First-principles data

Within EAM (force field), FeCoNi2Pt4 in I4/mmm, No. 139 (remark: doubtful: the cell and its end members may not have kept one structure) is found to have a formation energy referenced to the Fm-3m phases of FeCoPt6 and FeCoNi6 of -81.05 meV per atom.
Within PBEsol, FeCoNi5Pt in Immm is found to have a formation energy referenced to the Fm-3m phases of FeCoPt6 and FeCoNi6 of -6.214 meV per atom, a ν_VRH of 0.292, an isotropic aggregate VP of 5.878 km/s, a polycrystalline transverse sound velocity of 3.185 km/s and an elastic Debye temperature θD of 472.6 K.